{"compound": "gallium niobium oxide (GaNbO4)", "space_group": "Pnc2, orthorhombic", "system": "calculated at 300 K", "method": "DFT-r2SCAN", "lattice thermal conductivity within one 100 nm grain (a) [W/(m K)]": 4.6, "lattice thermal conductivity within one 100 nm grain (b) [W/(m K)]": 4.1, "lattice thermal conductivity within one 100 nm grain (c) [W/(m K)]": 2.7}
{"compound": "calcium copper oxide (CaCuO2)", "space_group": "Cmmm, orthorhombic", "system": "calculated at 600 K", "method": "DFT-r2SCAN", "lattice thermal conductivity within one 100 nm grain (a) [W/(m K)]": 3.1, "lattice thermal conductivity within one 100 nm grain (b) [W/(m K)]": 3.4, "lattice thermal conductivity within one 100 nm grain (c) [W/(m K)]": 3.1}
{"compound": "double perovskite Nd2MgTiO6", "system": "calculated at 300 K", "method": "DFT-r2SCAN", "lattice thermal conductivity within one 100 nm grain (a) [W/(m K)]": 3.4, "lattice thermal conductivity within one 100 nm grain (b) [W/(m K)]": 2.9, "lattice thermal conductivity within one 100 nm grain (c) [W/(m K)]": 3.5}
{"compound": "scandium gallium molybdenum oxide (ScGa2MoO6)", "space_group": "C2/c, monoclinic", "system": "calculated at 300 K", "method": "r2SCAN+U", "lattice thermal conductivity within one 100 nm grain (a) [W/(m K)]": 7.2, "lattice thermal conductivity within one 100 nm grain (b) [W/(m K)]": 8.6, "lattice thermal conductivity within one 100 nm grain (c) [W/(m K)]": 12}
{"compound": "ordered Mg0.5Hg0.5Se", "space_group": "P21/m, monoclinic", "system": "calculated at 300 K", "method": "r2SCAN+rVV10", "lattice thermal conductivity within one 100 nm grain (a) [W/(m K)]": 1.6, "lattice thermal conductivity within one 100 nm grain (b) [W/(m K)]": 1.1, "lattice thermal conductivity within one 100 nm grain (c) [W/(m K)]": 1.4}
{"compound": "cesium beryllium chromium sulfide (Cs2BeCrS4)", "space_group": "Fddd, orthorhombic", "system": "calculated at 300 K", "method": "r2SCAN+rVV10", "lattice thermal conductivity within one 100 nm grain (a) [W/(m K)]": 2.2, "lattice thermal conductivity within one 100 nm grain (b) [W/(m K)]": 0.62, "lattice thermal conductivity within one 100 nm grain (c) [W/(m K)]": 0.41}
{"compound": "cuspidine-type La4Ga2O9", "system": "calculated at 300 K", "method": "DFT-r2SCAN", "lattice thermal conductivity within one 100 nm grain (a) [W/(m K)]": 1.5, "lattice thermal conductivity within one 100 nm grain (b) [W/(m K)]": 1.3, "lattice thermal conductivity within one 100 nm grain (c) [W/(m K)]": 1.3}
{"compound": "Ga3PSe3", "space_group": "Pmn21, orthorhombic", "system": "calculated at 600 K", "method": "DFT-r2SCAN", "lattice thermal conductivity within one 100 nm grain (a) [W/(m K)]": 4.2, "lattice thermal conductivity within one 100 nm grain (b) [W/(m K)]": 1.3, "lattice thermal conductivity within one 100 nm grain (c) [W/(m K)]": 1.8}
{"compound": "SrMo2O2(P2O7)2", "space_group": "P21/c, monoclinic", "system": "calculated at 600 K", "method": "r2SCAN+U", "lattice thermal conductivity within one 100 nm grain (a) [W/(m K)]": 1.1, "lattice thermal conductivity within one 100 nm grain (b) [W/(m K)]": 1.1, "lattice thermal conductivity within one 100 nm grain (c) [W/(m K)]": 1.2}
{"compound": "LiBC", "space_group": "P63/mmc", "system": "at 300 K", "method": "DFT-r2SCAN", "lattice thermal conductivity within one 100 nm grain (a) [W/(m K)]": 74, "lattice thermal conductivity within one 100 nm grain (b) [W/(m K)]": 74, "lattice thermal conductivity within one 100 nm grain (c) [W/(m K)]": 17}
{"compound": "sodium erbium molybdenum oxide (Na5ErMo4O16)", "space_group": "I41/a, tetragonal", "system": "calculated at 300 K", "method": "DFT-r2SCAN", "lattice thermal conductivity within one 100 nm grain (a) [W/(m K)]": 1.2, "lattice thermal conductivity within one 100 nm grain (b) [W/(m K)]": 1.2, "lattice thermal conductivity within one 100 nm grain (c) [W/(m K)]": 1.2}
{"compound": "CsFe2Se3", "space_group": "Cmcm", "system": "at 300 K", "method": "r2SCAN+rVV10", "lattice thermal conductivity within one 100 nm grain (a) [W/(m K)]": 0.59, "lattice thermal conductivity within one 100 nm grain (b) [W/(m K)]": 0.40, "lattice thermal conductivity within one 100 nm grain (c) [W/(m K)]": 2.4}
{"compound": "gold indium sulfide (AuInS2)", "space_group": "R-3m, rhombohedral", "system": "calculated at 300 K", "method": "DFT-r2SCAN", "lattice thermal conductivity within one 100 nm grain (a) [W/(m K)]": 3.6, "lattice thermal conductivity within one 100 nm grain (b) [W/(m K)]": 3.6, "lattice thermal conductivity within one 100 nm grain (c) [W/(m K)]": 8.7}
{"compound": "CsDyCdSe3", "space_group": "Cmcm", "system": "at 600 K", "method": "r2SCAN+rVV10", "lattice thermal conductivity within one 100 nm grain (a) [W/(m K)]": 0.83, "lattice thermal conductivity within one 100 nm grain (b) [W/(m K)]": 0.28, "lattice thermal conductivity within one 100 nm grain (c) [W/(m K)]": 0.65}
{"compound": "ordered MgSn0.5Ge0.5P2", "space_group": "I-4, tetragonal", "system": "calculated at 600 K", "method": "DFT-r2SCAN", "lattice thermal conductivity within one 100 nm grain (a) [W/(m K)]": 4.3, "lattice thermal conductivity within one 100 nm grain (b) [W/(m K)]": 4.3, "lattice thermal conductivity within one 100 nm grain (c) [W/(m K)]": 4.5}
{"compound": "barium yttrium aluminum sulfide (Ba2YAlS5)", "space_group": "Cmc21, orthorhombic", "system": "calculated at 300 K", "method": "r2SCAN+rVV10", "lattice thermal conductivity within one 100 nm grain (a) [W/(m K)]": 3.6, "lattice thermal conductivity within one 100 nm grain (b) [W/(m K)]": 0.85, "lattice thermal conductivity within one 100 nm grain (c) [W/(m K)]": 1.3}
{"compound": "Ba3Al(BO3)3", "space_group": "R-3", "system": "at 600 K", "method": "DFT-r2SCAN", "lattice thermal conductivity within one 100 nm grain (a) [W/(m K)]": 1.3, "lattice thermal conductivity within one 100 nm grain (b) [W/(m K)]": 1.3, "lattice thermal conductivity within one 100 nm grain (c) [W/(m K)]": 1.9}
{"compound": "Ca2YSbO6", "space_group": "Pc, monoclinic", "system": "calculated at 300 K", "method": "DFT-r2SCAN", "lattice thermal conductivity within one 100 nm grain (a) [W/(m K)]": 1.4, "lattice thermal conductivity within one 100 nm grain (b) [W/(m K)]": 1.4, "lattice thermal conductivity within one 100 nm grain (c) [W/(m K)]": 1.4}
{"compound": "Dy3CuGeS7", "space_group": "P63, hexagonal", "system": "calculated at 300 K", "method": "DFT-r2SCAN", "lattice thermal conductivity within one 100 nm grain (a) [W/(m K)]": 1.2, "lattice thermal conductivity within one 100 nm grain (b) [W/(m K)]": 1.2, "lattice thermal conductivity within one 100 nm grain (c) [W/(m K)]": 1.6}
{"compound": "ordered BaTe0.25Se0.25S0.5", "space_group": "P2/m, monoclinic", "system": "calculated at 600 K", "method": "r2SCAN+rVV10", "lattice thermal conductivity within one 100 nm grain (a) [W/(m K)]": 1.1, "lattice thermal conductivity within one 100 nm grain (b) [W/(m K)]": 1.2, "lattice thermal conductivity within one 100 nm grain (c) [W/(m K)]": 1.2}
{"compound": "scandium selenide (Sc2Se3)", "space_group": "P21/m, monoclinic", "system": "calculated at 600 K", "method": "r2SCAN+rVV10", "lattice thermal conductivity within one 100 nm grain (a) [W/(m K)]": 1.1, "lattice thermal conductivity within one 100 nm grain (b) [W/(m K)]": 2.4, "lattice thermal conductivity within one 100 nm grain (c) [W/(m K)]": 1.0}
{"compound": "Ag2CdZn3Ga2S8", "space_group": "P1", "system": "at 300 K", "method": "DFT-r2SCAN", "lattice thermal conductivity within one 100 nm grain (a) [W/(m K)]": 1.5, "lattice thermal conductivity within one 100 nm grain (b) [W/(m K)]": 1.4, "lattice thermal conductivity within one 100 nm grain (c) [W/(m K)]": 1.6}
{"compound": "BaZrTeO6", "space_group": "P-31c, trigonal", "system": "calculated at 300 K", "method": "DFT-r2SCAN", "lattice thermal conductivity within one 100 nm grain (a) [W/(m K)]": 3.7, "lattice thermal conductivity within one 100 nm grain (b) [W/(m K)]": 3.7, "lattice thermal conductivity within one 100 nm grain (c) [W/(m K)]": 2.0}
{"compound": "InAlSeS2", "space_group": "Cmc21, orthorhombic", "system": "calculated at 300 K", "method": "r2SCAN+rVV10", "lattice thermal conductivity within one 100 nm grain (a) [W/(m K)]": 4.4, "lattice thermal conductivity within one 100 nm grain (b) [W/(m K)]": 0.53, "lattice thermal conductivity within one 100 nm grain (c) [W/(m K)]": 3.1}